Simulation summary

[r²SCAN] FeCoAs (F-43m), (331) surface: E_surf = 1.71 J/m²
[r²SCAN] RhNi2Mg3La3(11-20) slab (P-62m), ISPIN = 1: E_surf = 0.89 J/m²
[r2SCAN+U+rVV10] BiCu2O4 (I41/a), (211) surface: E_surf = 1.11 J/m²
[r²SCAN] Ti2Hg4Te3S(0001) slab (P-3m1): E_surf = 0.05 J/m²
[PBEsol] MoSi2-type AlAu2(110) slab (I4/mmm): E_surf = 0.89 J/m²
[r²SCAN] TmZrGe4 (Amm2), (100) surface: E_surf = 1.23 J/m²
[r2SCAN+rVV10] Li2SiS3(010) slab (Cmc21): E_surf = 0.49 J/m²
[r2SCAN+rVV10] As2S3(11-20) slab (P63cm): E_surf = 0.30 J/m²
[r2SCAN+rVV10] Mg5Pb5Ag8Li2S20(001) slab (I-4): E_surf = 0.50 J/m²
[r²SCAN] Ta2C(111) slab (Cmce): E_surf = 3.05 J/m²
[r²SCAN] CoB(111) slab (Cmcm): E_surf = 2.19 J/m²
[r²SCAN] Sn8IrRu(131) slab (C222): E_surf = 0.76 J/m²
[r2SCAN+rVV10] CdAg2GeTeSe3(010) slab (Cm): E_surf = 0.52 J/m²
[r2SCAN+rVV10] Hg5Cd12GeSe6S12 (P1), (1-10) surface: E_surf = 0.38 J/m²
[r2SCAN+rVV10] TaOBr3(201) slab (C2/m): E_surf = 0.15 J/m²
[r²SCAN] Sn2CoPr(11-1) slab (P21/m): E_surf = 0.88 J/m²